Relaxed structures from a DFT study of Ru on Ga's site in GaAs (F-43m)

They can include metastable forms and reference structures, such as a clean host or a free molecule. Learned potentials proposed many of the starting structures, and made any amorphous part.

A periodic cell (As128Ga127Ru, charge +1), relaxed in HSE06:
256
Lattice="-11.3671 11.3671 11.3671 11.3671 -11.3671 11.3671 11.3671 11.3671 -11.3671" pbc="T T T"
Ga 11.338 8.528 -8.527
Ga 8.528 11.338 -8.528
As 7.101 7.101 -7.101
As 12.788 7.118 -7.117
As 9.944 9.944 -7.093
As 7.117 12.787 -7.117
Ga 5.679 5.679 -5.679
Ga 11.36 5.69 -5.69
Ga 8.517 8.517 -5.674
Ga 5.689 11.36 -5.69
As 7.101 4.26 -4.26
As 12.786 4.269 -4.269
As 4.26 7.101 -4.26
As 9.945 7.103 -4.259
As 7.103 9.945 -4.26
As 4.269 12.787 -4.269
Ga 17.041 2.85 -2.85
Ga 5.683 2.837 -2.837
Ga 11.365 2.845 -2.845
Ga 2.837 5.683 -2.837
Ga 8.522 5.68 -2.838
Ga 14.205 5.687 -2.845
Ga 5.679 8.522 -2.839
Ga 11.366 8.525 -2.838
Ga 2.845 11.366 -2.845
Ga 8.525 11.365 -2.839
Ga 5.687 14.206 -2.845
Ga 2.85 17.042 -2.85
As 1.369 1.37 -1.369
As 7.108 1.421 -1.42
As 12.786 1.423 -1.423
As 18.46 1.423 -1.423
As 4.25 4.25 -1.421
As 9.947 4.263 -1.42
As 15.626 4.264 -1.422
As 1.42 7.108 -1.421
As 7.098 7.098 -1.42
As 12.788 7.104 -1.42
As 4.263 9.947 -1.421
As 9.944 9.944 -1.419
As 1.423 12.786 -1.423
As 7.104 12.788 -1.42
As 4.264 15.627 -1.423
As 1.423 18.461 -1.423
Ru 0.001 0.001 0
Ga 5.692 0 0
Ga 11.366 0 0
Ga 17.041 0 0
Ga 2.84 2.84 0.029
Ga 8.528 2.842 0.002
Ga 14.205 2.842 -0.001
Ga 0 5.693 0
Ga 5.677 5.678 0.007
Ga 11.367 5.683 0
Ga 2.842 8.529 0.001
Ga 8.522 8.522 0.002
Ga 0 11.367 0
Ga 5.683 11.367 0
Ga 2.842 14.206 -0.002
Ga 0 17.041 0
As 1.369 -1.368 1.369
As 7.108 -1.42 1.421
As 12.786 -1.423 1.423
As 18.46 -1.423 1.423
As -1.369 1.369 1.369
As 4.274 1.424 1.424
As 9.947 1.423 1.423
As 15.625 1.42 1.421
As 1.424 4.274 1.423
As 7.108 4.264 1.423
As 12.787 4.263 1.421
As -1.42 7.108 1.42
As 4.264 7.108 1.423
As 9.946 7.104 1.42
As 1.423 9.948 1.423
As 7.104 9.947 1.42
As -1.423 12.786 1.423
As 4.262 12.788 1.421
As 1.42 15.626 1.421
As -1.423 18.46 1.423
Ga 5.683 -2.837 2.837
Ga 11.365 -2.845 2.846
Ga 2.84 0.029 2.84
Ga 8.528 0.002 2.843
Ga 14.205 -0.002 2.842
Ga 0.03 2.84 2.84
Ga 11.368 2.845 2.846
Ga 17.051 2.836 2.837
Ga -2.837 5.683 2.837
Ga 8.528 5.688 2.845
Ga 14.212 5.679 2.839
Ga 0.002 8.528 2.843
Ga 5.687 8.529 2.845
Ga 11.368 8.525 2.839
Ga -2.845 11.365 2.845
Ga 2.845 11.369 2.845
Ga 8.524 11.369 2.839
Ga -0.002 14.206 2.842
Ga 5.679 14.212 2.839
Ga 2.836 17.051 2.837
Ga 17.041 -2.851 2.85
Ga 5.693 2.851 2.851
Ga 2.85 5.693 2.85
Ga -2.85 17.041 2.85
As -1.421 4.25 4.25
As 7.1 -4.26 4.26
As 12.786 -4.269 4.269
As 4.25 -1.42 4.251
As 9.947 -1.42 4.263
As 15.626 -1.423 4.264
As 1.424 1.423 4.274
As 7.108 1.423 4.265
As 12.787 1.421 4.263
As 4.266 4.267 4.267
As 9.947 4.269 4.27
As 15.634 4.259 4.26
As -4.26 7.1 4.259
As 1.422 7.108 4.265
As 7.107 7.108 4.267
As 12.789 7.103 4.259
As -1.421 9.946 4.263
As 4.269 9.948 4.269
As 9.946 9.947 4.259
As -4.269 12.787 4.269
As 1.42 12.787 4.263
As 7.102 12.79 4.259
As -1.423 15.626 4.264
As 4.259 15.634 4.26
Ga 5.679 -5.679 5.679
Ga 11.359 -5.69 5.69
Ga 2.837 -2.837 5.684
Ga 8.522 -2.839 5.68
Ga 14.205 -2.845 5.688
Ga 0 0 5.693
Ga 5.677 0.007 5.678
Ga 11.367 0 5.684
Ga -2.837 2.837 5.683
Ga 8.529 2.845 5.688
Ga 14.212 2.839 5.68
Ga 2.85 2.851 5.693
Ga -5.679 5.679 5.679
Ga 0.007 5.677 5.677
Ga 5.688 5.689 5.689
Ga 11.374 5.69 5.69
Ga -2.839 8.522 5.68
Ga 2.845 8.529 5.688
Ga 8.53 8.531 5.684
Ga -5.69 11.36 5.689
Ga 0 11.367 5.684
Ga 5.689 11.374 5.69
Ga -2.845 14.205 5.688
Ga 2.838 14.212 5.68
As 7.101 -7.101 7.101
As 12.788 -7.117 7.117
As 4.259 -4.26 7.101
As 9.944 -4.259 7.103
As 1.42 -1.421 7.109
As 7.098 -1.42 7.098
As 12.787 -1.42 7.105
As -1.421 1.42 7.108
As 4.264 1.422 7.108
As 9.946 1.42 7.105
As -4.26 4.259 7.101
As 1.422 4.264 7.108
As 7.107 4.267 7.108
As 12.789 4.26 7.103
As -7.101 7.101 7.101
As -1.42 7.098 7.098
As 4.266 7.108 7.108
As 9.946 7.118 7.118
As -4.26 9.944 7.103
As 1.42 9.946 7.105
As 7.117 9.947 7.117
As -7.117 12.788 7.117
As -1.421 12.787 7.105
As 4.259 12.79 7.103
Ga 11.338 -8.527 8.527
Ga 8.517 -5.674 8.517
Ga 5.679 -2.839 8.523
Ga 11.365 -2.839 8.525
Ga 2.842 0.001 8.529
Ga 8.522 0.001 8.522
Ga 0.001 2.842 8.528
Ga 5.687 2.845 8.529
Ga 11.369 2.839 8.525
Ga -2.839 5.68 8.522
Ga 2.845 5.687 8.529
Ga 8.53 5.684 8.531
Ga -5.674 8.517 8.517
Ga 0.001 8.522 8.522
Ga 5.684 8.53 8.531
Ga 11.396 8.528 8.527
Ga -8.527 11.339 8.527
Ga -2.839 11.365 8.525
Ga 2.838 11.369 8.525
Ga 8.527 11.396 8.527
As 9.944 -7.093 9.944
As 7.103 -4.26 9.945
As 4.263 -1.421 9.947
As 9.944 -1.419 9.944
As 1.423 1.423 9.948
As 7.104 1.42 9.947
As -1.421 4.263 9.947
As 4.269 4.269 9.948
As 9.947 4.259 9.947
As -4.26 7.103 9.945
As 1.42 7.104 9.946
As 7.117 7.117 9.947
As -7.093 9.945 9.944
As -1.42 9.944 9.944
As 4.258 9.946 9.947
As 9.998 9.999 9.999
Ga 8.527 -8.528 11.338
Ga -8.527 8.528 11.338
Ga 5.69 -5.691 11.36
Ga 2.845 -2.846 11.366
Ga 8.525 -2.839 11.366
Ga 0 0 11.367
Ga 5.683 0 11.367
Ga -2.846 2.845 11.366
Ga 2.845 2.845 11.369
Ga 8.525 2.839 11.369
Ga -5.691 5.69 11.36
Ga -0.001 5.683 11.367
Ga 5.69 5.69 11.374
Ga -2.839 8.525 11.366
Ga 2.838 8.525 11.369
Ga 8.527 8.528 11.396
As 7.118 -7.118 12.788
As 4.269 -4.27 12.787
As 1.423 -1.423 12.786
As 7.104 -1.421 12.788
As -1.423 1.423 12.786
As 4.262 1.42 12.788
As -4.27 4.269 12.787
As 1.42 4.263 12.787
As 7.103 4.259 12.79
As -7.118 7.118 12.788
As -1.421 7.104 12.788
As 4.259 7.102 12.79
Ga 5.687 -2.845 14.206
Ga 2.842 -0.002 14.206
Ga -0.002 2.842 14.206
Ga 5.679 2.838 14.212
Ga -2.846 5.688 14.206
Ga 2.838 5.68 14.212
As 4.264 -1.423 15.626
As 1.42 1.42 15.626
As -1.423 4.264 15.626
As 4.259 4.26 15.634
Ga 2.85 -2.85 17.041
Ga -0.001 0 17.041
Ga -2.851 2.85 17.041
Ga 2.837 2.837 17.051
As 1.423 -1.422 18.46
As -1.424 1.423 18.46

A periodic cell (As128Ga127Ru, net moment 1 μB), relaxed in HSE06:
256
Lattice="-11.3671 11.3671 11.3671 11.3671 -11.3671 11.3671 11.3671 11.3671 -11.3671" pbc="T T T"
Ga 11.364 8.535 -8.536
Ga 8.525 11.365 -8.523
As 12.788 7.111 -7.111
As 9.944 9.944 -7.103
As 7.104 12.785 -7.102
Ga 11.368 5.686 -5.687
Ga 8.521 8.52 -5.683
Ga 5.681 11.364 -5.683
Ga 11.367 11.364 -5.682
As 7.096 4.261 -4.262
As 12.791 4.264 -4.264
As 9.945 7.102 -4.263
As 7.095 9.937 -4.262
As 4.262 12.788 -4.263
As 9.944 12.783 -4.262
As 4.262 18.467 -4.262
Ga 5.671 2.841 -2.842
Ga 11.369 2.841 -2.842
Ga 17.069 2.841 -2.842
Ga 8.521 5.68 -2.844
Ga 14.216 5.68 -2.844
Ga 5.669 8.514 -2.841
Ga 11.368 8.521 -2.843
Ga 8.521 11.361 -2.843
Ga 5.683 14.208 -2.842
Ga 2.84 17.048 -2.841
As 7.096 1.422 -1.422
As 12.791 1.419 -1.419
As 18.502 1.427 -1.428
As 4.255 4.265 -1.419
As 9.943 4.257 -1.426
As 15.639 4.259 -1.424
As 1.419 7.118 -1.407
As 7.099 7.101 -1.424
As 12.791 7.099 -1.425
As 9.946 9.942 -1.424
As 4.262 9.95 -1.422
As 1.421 12.789 -1.419
As 7.105 12.788 -1.423
As 4.262 15.629 -1.421
As 1.419 18.468 -1.421
Ga 5.669 0.004 -0.005
Ga 11.368 -0.004 0.003
Ga 17.07 0.006 -0.007
Ga 8.521 2.839 -0.003
Ga 14.216 2.839 -0.003
Ga 2.803 2.856 -0.022
Ga 5.679 5.684 0.001
Ga 11.369 5.673 -0.01
Ga 2.845 8.535 0.005
Ga 8.523 8.521 -0.005
Ga -0.001 11.37 0.003
Ga 5.684 11.368 -0.002
Ga 11.367 11.363 -0.004
Ga 2.844 14.209 0.003
Ga 0 17.049 0.003
Ga 0.009 5.742 0.059
As 1.414 -1.402 1.401
As 7.095 -1.417 1.416
As 12.788 -1.428 1.427
As 18.474 -1.423 1.422
As -1.421 1.423 1.427
As 4.236 1.428 1.402
As 9.945 1.42 1.418
As 15.639 1.418 1.416
As 1.419 4.276 1.435
As 7.099 4.26 1.418
As 12.791 4.258 1.416
As 4.261 7.106 1.423
As 9.943 7.088 1.405
As 7.102 9.943 1.415
As 12.789 9.939 1.413
As 1.422 9.954 1.427
As -1.422 12.791 1.425
As 4.268 12.789 1.425
As 9.946 12.785 1.416
As 1.423 15.629 1.425
As -1.423 18.469 1.423
As -1.431 7.141 1.458
Ga 5.682 -2.841 2.841
Ga 17.049 -2.843 2.842
Ga 2.836 0.003 2.837
Ga 8.521 0 2.837
Ga 14.213 -0.002 2.839
Ga 0 2.846 2.846
Ga 5.669 2.842 2.83
Ga 11.368 2.84 2.838
Ga 17.059 2.84 2.837
Ga 8.523 5.678 2.838
Ga 14.212 5.678 2.837
Ga 5.684 8.525 2.842
Ga 11.37 8.501 2.818
Ga -2.844 11.372 2.845
Ga 2.845 11.372 2.846
Ga 8.524 11.361 2.833
Ga 0.001 14.21 2.846
Ga 5.692 14.21 2.846
Ga -2.846 17.049 2.846
Ga 2.846 17.052 2.844
Ga 11.364 -2.852 2.852
Ga -2.843 5.688 2.85
Ga 2.845 5.688 2.852
Ga 0.003 8.549 2.865
As 9.937 9.908 4.225
As 7.107 -4.262 4.261
As 12.781 -4.283 4.282
As 18.462 -4.268 4.267
As 4.259 -1.419 4.258
As 9.944 -1.419 4.26
As 15.626 -1.426 4.265
As 1.419 1.42 4.265
As 7.095 1.421 4.254
As 12.79 1.42 4.259
As -1.422 4.264 4.267
As 4.262 4.261 4.267
As 9.946 4.259 4.259
As 15.635 4.26 4.259
As -4.266 7.107 4.268
As 1.422 7.111 4.27
As 7.101 7.098 4.26
As 12.789 7.096 4.256
As 4.266 9.948 4.264
As -1.424 9.961 4.278
As -4.268 12.79 4.266
As 1.424 12.792 4.267
As 7.116 12.784 4.267
As -1.422 15.63 4.265
As 4.272 15.631 4.267
Ga 11.376 11.307 5.624
Ga 5.703 -5.691 5.69
Ga 11.352 -5.71 5.709
Ga 17.036 -5.689 5.688
Ga 2.846 -2.845 5.682
Ga 8.525 -2.84 5.682
Ga 14.203 -2.847 5.687
Ga 5.681 0 5.68
Ga 11.367 0.001 5.68
Ga -2.842 2.84 5.685
Ga 2.84 2.84 5.685
Ga 8.521 2.841 5.678
Ga 14.211 2.841 5.68
Ga -5.683 5.681 5.685
Ga -0.001 5.686 5.687
Ga 5.684 5.681 5.685
Ga 11.367 5.679 5.68
Ga -2.844 8.528 5.688
Ga 2.845 8.529 5.689
Ga 8.524 8.516 5.678
Ga 14.213 8.514 5.678
Ga 0.002 11.376 5.693
Ga 5.689 11.367 5.684
Ga -2.846 14.211 5.686
Ga 2.849 14.21 5.686
As 7.135 -7.112 7.111
As 4.272 -4.267 7.102
As 9.946 -4.256 7.107
As 15.604 -4.282 7.111
As 1.423 -1.425 7.104
As 7.104 -1.419 7.102
As 12.786 -1.419 7.104
As 4.262 1.42 7.105
As 9.944 1.422 7.1
As -4.262 4.262 7.106
As 1.421 4.264 7.106
As 7.105 4.261 7.105
As 12.788 4.26 7.102
As -1.421 7.108 7.107
As 4.268 7.108 7.106
As 9.946 7.099 7.102
As -4.268 9.949 7.107
As 7.116 9.95 7.101
As 12.786 9.931 7.09
As 1.424 9.951 7.108
As -1.424 12.792 7.109
As 4.272 12.79 7.107
As 12.707 -7.188 7.188
Ru 11.26 -8.526 8.525
Ga 8.557 -5.69 8.54
Ga 14.17 -5.706 8.54
Ga 5.692 -2.847 8.524
Ga 11.367 -2.838 8.53
Ga 2.844 -0.004 8.525
Ga 8.525 0.002 8.524
Ga 14.207 0.002 8.524
Ga -0.002 2.841 8.525
Ga 5.683 2.841 8.525
Ga 11.365 2.841 8.525
Ga -2.846 5.689 8.526
Ga 2.844 5.686 8.526
Ga 8.525 5.681 8.526
Ga -5.698 8.536 8.524
Ga 0.001 8.529 8.527
Ga 5.692 8.529 8.527
Ga 11.368 8.52 8.521
Ga -2.846 11.369 8.527
Ga 2.849 11.369 8.527
Ga 8.557 11.373 8.511
As 12.707 -9.864 9.862
As 7.116 -4.267 9.95
As 4.268 -1.425 9.944
As 9.946 -1.416 9.948
As 1.421 1.419 9.944
As 7.105 1.422 9.946
As -1.423 4.266 9.945
As 4.262 4.263 9.946
As -4.272 7.112 9.945
As 1.423 7.108 9.946
As 7.104 7.102 9.948
As -1.422 9.948 9.947
As 4.272 9.95 9.948
As 9.946 9.939 9.943
As -7.13 9.964 9.939
As 10.036 -7.068 9.982
As 9.944 4.261 9.95
Ga 11.352 -11.342 11.341
Ga 8.557 -8.511 11.36
Ga 5.689 -5.685 11.366
Ga 2.845 -2.847 11.362
Ga 8.524 -2.833 11.372
Ga 5.684 0.001 11.365
Ga -2.842 2.842 11.365
Ga 2.84 2.842 11.365
Ga 8.521 2.842 11.373
Ga -5.686 5.686 11.366
Ga 0 5.686 11.366
Ga 5.681 5.682 11.37
Ga -8.531 8.53 11.363
Ga -2.846 8.529 11.366
Ga 2.846 8.527 11.368
Ga 8.525 8.522 11.368
As 7.116 -7.101 12.783
As 4.266 -4.265 12.786
As 7.101 -1.416 12.791
As 4.262 1.421 12.784
As -4.263 4.264 12.786
As 1.419 4.262 12.785
As 7.095 4.261 12.796
As -7.108 7.109 12.786
As -1.423 7.106 12.786
As 4.259 7.102 12.793
Ga 5.684 -2.843 14.208
Ga 2.845 -0.006 14.198
Ga 0 2.837 14.205
Ga 5.669 2.84 14.22
Ga -2.842 5.684 14.206
Ga 2.836 5.679 14.214
As 4.261 -1.424 15.627
As 1.419 1.406 15.616
As -1.421 4.259 15.623
As 4.237 4.255 15.648
Ga 5.679 -0.002 17.049
Ga -2.81 2.827 17.057
Ga 2.803 2.826 17.073
As -1.331 1.384 18.435
As 4.255 1.418 18.469
Ga 2.803 0.021 19.877

A periodic cell (As128Ga127Ru, charge -1), relaxed in r2SCAN:
256
Lattice="-11.3357 11.3357 11.3357 11.3357 -11.3357 11.3357 11.3357 11.3357 -11.3357" pbc="T T T"
As 12.603 10.053 -10.054
Ga 11.338 8.55 -8.55
Ga 8.564 11.384 -8.513
As 7.094 7.085 -7.085
As 12.743 7.11 -7.11
As 9.922 9.923 -7.08
As 7.1 12.76 -7.085
Ga 5.67 5.67 -5.67
Ga 11.338 5.682 -5.681
Ga 8.51 8.506 -5.67
Ga 5.681 11.339 -5.672
As 12.755 4.257 -4.257
As 12.75 9.918 -4.251
As 4.258 12.75 -4.253
As 7.073 4.246 -4.246
As 4.248 7.08 -4.25
As 9.918 7.081 -4.249
As 7.087 9.916 -4.249
Ga 5.643 2.831 -2.831
Ga 11.339 2.836 -2.836
Ga 17.048 2.816 -2.815
Ga 2.83 5.658 -2.831
Ga 8.497 5.663 -2.834
Ga 14.181 5.66 -2.833
Ga 5.667 8.499 -2.835
Ga 11.339 8.497 -2.834
Ga 2.836 11.336 -2.838
Ga 8.504 11.336 -2.832
Ga 5.666 14.17 -2.826
Ga 2.834 16.994 -2.834
As 7.066 1.415 -1.415
As 12.76 1.418 -1.418
As 18.486 1.403 -1.403
As 4.213 4.224 -1.405
As 9.916 4.246 -1.417
As 15.608 4.242 -1.419
As 7.075 7.075 -1.416
As 12.758 7.078 -1.418
As 4.251 9.919 -1.418
As 9.919 9.914 -1.416
As 1.417 12.751 -1.419
As 7.087 12.753 -1.414
As 4.249 15.583 -1.412
Ga 5.634 0 0
Ga 11.34 0 0
Ga 17.046 0 0
Ru 22.41 -0.001 0.002
Ga 2.753 2.783 -0.005
Ga 8.491 2.828 -0.006
Ga 14.187 2.829 -0.002
Ga 5.645 5.65 -0.007
Ga 0.001 5.666 0.009
Ga 11.338 5.66 -0.003
Ga 2.83 8.502 -0.003
Ga 8.498 8.494 -0.003
Ga -0.001 11.336 0
Ga 5.668 11.336 0
Ga 2.83 14.169 0.004
Ga 5.646 17.021 0.007
Ga 2.754 19.887 0.006
As 7.066 -1.415 1.415
As 12.76 -1.418 1.418
As 18.485 -1.404 1.404
As 4.222 1.418 1.419
As 9.912 1.405 1.406
As 15.608 1.412 1.412
As 7.072 4.243 1.41
As 12.76 4.242 1.41
As 1.412 4.263 1.439
As -1.418 7.091 1.422
As 4.249 7.088 1.412
As 9.918 7.078 1.412
As 1.417 9.92 1.419
As 7.087 9.919 1.414
As -1.417 12.752 1.422
As 4.251 12.752 1.418
As 1.414 15.587 1.418
As -1.413 18.416 1.413
As 4.213 18.446 1.406
As -1.28 1.517 1.516
Ga 5.643 -2.831 2.832
Ga 11.339 -2.836 2.837
Ga 17.048 -2.816 2.816
Ga 2.753 -0.005 2.783
Ga 8.491 -0.006 2.828
Ga 14.187 -0.002 2.829
Ga 5.649 2.825 2.826
Ga 11.339 2.811 2.811
Ga 17.015 2.837 2.837
Ga -2.84 5.686 2.848
Ga 2.833 5.678 2.834
Ga 8.495 5.657 2.821
Ga 14.174 5.664 2.827
Ga -0.001 8.506 2.84
Ga 5.666 8.501 2.826
Ga 11.334 8.496 2.83
Ga -2.838 11.339 2.841
Ga 2.836 11.336 2.838
Ga 8.504 11.336 2.833
Ga 0.003 14.17 2.839
Ga 5.667 14.172 2.835
Ga -2.826 17.005 2.83
Ga 2.831 17.013 2.832
Ga -0.005 2.95 2.951
As 7.074 -4.246 4.246
As 4.213 -1.405 4.225
As 9.916 -1.418 4.246
As 15.608 -1.419 4.242
As 7.072 1.41 4.244
As 12.76 1.41 4.242
As 9.912 4.214 4.213
As 7.076 7.077 4.236
As 12.754 7.074 4.24
As 9.918 9.914 4.245
As 7.088 12.755 4.249
As 12.755 -4.257 4.258
As 1.413 1.439 4.263
As -1.439 4.335 4.335
As 4.245 4.251 4.251
As 15.59 4.25 4.25
As -4.259 7.1 4.259
As 1.419 7.096 4.262
As -1.418 9.924 4.258
As 4.258 9.921 4.253
As -4.26 12.752 4.261
As 1.422 12.753 4.258
As -1.418 15.585 4.255
As 4.249 15.591 4.25
Ga 11.336 5.616 5.616
Ga 8.496 8.488 5.65
Ga 5.67 -5.67 5.671
Ga 11.338 -5.682 5.682
Ga 2.831 -2.831 5.659
Ga 8.497 -2.835 5.663
Ga 14.181 -2.833 5.66
Ga 0.002 0.009 5.666
Ga 5.646 -0.007 5.65
Ga 11.338 -0.003 5.66
Ga -2.84 2.848 5.686
Ga 2.833 2.835 5.678
Ga 8.495 2.821 5.657
Ga 14.174 2.827 5.664
Ga -5.672 5.673 5.673
Ga 0 5.72 5.72
Ga 5.664 5.663 5.663
Ga -2.841 8.515 5.679
Ga 2.839 8.509 5.672
Ga 0.003 11.338 5.675
Ga 5.681 11.333 5.672
Ga 11.337 11.327 5.67
Ga -2.838 14.17 5.673
Ga 2.846 14.169 5.676
As 9.897 7.001 7.001
As 7.094 -7.085 7.085
As 12.743 -7.111 7.111
As 4.249 -4.25 7.081
As 9.918 -4.249 7.082
As 7.075 -1.416 7.075
As 12.758 -1.418 7.078
As -1.418 1.422 7.091
As 4.249 1.412 7.089
As 9.918 1.412 7.078
As 7.077 4.236 7.077
As 12.754 4.24 7.074
As -4.259 4.259 7.1
As 1.419 4.262 7.096
As -1.424 7.122 7.122
As 4.255 7.086 7.085
As 15.581 7.085 7.085
As -4.264 9.926 7.093
As 1.425 9.926 7.094
As 7.1 9.912 7.084
As 12.748 9.897 7.073
As -1.419 12.753 7.09
As 4.272 12.755 7.094
Ga 11.331 8.385 8.386
Ga 8.51 -5.67 8.506
Ga 5.667 -2.835 8.499
Ga 11.339 -2.835 8.497
Ga 2.83 -0.003 8.502
Ga 8.498 -0.003 8.494
Ga -0.001 2.84 8.505
Ga 5.666 2.826 8.501
Ga 11.334 2.83 8.496
Ga 8.496 5.65 8.487
Ga -2.841 5.679 8.515
Ga 2.839 5.672 8.508
Ga -5.686 8.51 8.51
Ga 0.004 8.525 8.525
Ga 5.679 8.499 8.499
Ga -2.845 11.341 8.508
Ga 2.851 11.338 8.507
Ga 8.564 11.287 8.513
Ga 11.338 -8.551 8.551
As 10.055 9.819 9.82
As 9.922 -7.081 9.923
As 12.75 -4.251 9.918
As 7.087 -4.249 9.917
As 4.251 -1.418 9.919
As 9.919 -1.416 9.914
As 1.417 1.419 9.92
As 7.087 1.414 9.919
As 9.918 4.245 9.914
As -1.418 4.258 9.924
As 4.258 4.253 9.921
As -4.263 7.092 9.926
As 1.425 7.094 9.926
As 7.1 7.084 9.911
As 12.749 7.072 9.897
As -7.114 9.917 9.917
As -1.424 9.93 9.93
As 4.272 9.923 9.923
As 12.603 -10.056 10.056
Ga 5.681 -5.672 11.339
Ga 2.836 -2.837 11.336
Ga 8.504 -2.832 11.336
Ga -0.001 0 11.336
Ga 5.668 0 11.336
Ga -2.838 2.841 11.339
Ga 2.836 2.838 11.336
Ga 8.504 2.833 11.336
Ga 0.003 5.676 11.338
Ga 5.681 5.672 11.333
Ga 11.337 5.67 11.327
Ga -2.845 8.508 11.342
Ga 2.851 8.507 11.338
Ga 8.563 8.512 11.288
Ga 8.563 -8.512 11.384
As 7.099 -7.084 12.76
As 4.258 -4.253 12.75
As 1.417 -1.419 12.751
As 7.087 -1.414 12.753
As -1.417 1.422 12.752
As 4.251 1.418 12.752
As 7.087 4.249 12.755
As -4.26 4.261 12.752
As 1.422 4.258 12.754
As -1.419 7.09 12.753
As 4.272 7.094 12.755
Ga 5.666 -2.826 14.17
Ga 2.83 0.004 14.169
Ga 0.004 2.838 14.171
Ga 5.667 2.835 14.173
Ga -2.838 5.673 14.17
Ga 2.846 5.676 14.169
As 4.249 -1.412 15.583
As 1.414 1.418 15.587
As 4.248 4.25 15.591
As -1.418 4.254 15.585
Ga 2.833 -2.834 16.994
Ga 5.645 0.008 17.022
Ga -2.825 2.83 17.006
Ga 2.83 2.831 17.013
As -1.413 1.412 18.417
As 4.213 1.405 18.447
Ga 2.753 0.006 19.889
